Calculations on TcO2 (P21/c) with DFT (PBEsol) yield a min. NN distance for Tc of 1.922 Å.